First-principles data

* HfZrCo₂Sb₂ (hafnium zirconium cobalt antimonide) (space group Pm, monoclinic), 121Sb Mössbauer effect: r²SCAN mean IS (vs. InSb) 2.97 mm/s